DFT results

Formula & Symmetry & Method & net magnetic moment μ [μ_B/atom] \\
\hline
ordered Mg$_{0.8}$Zn$_{0.2}$S & I4/m & r2SCAN+rVV10 & 0.0 \\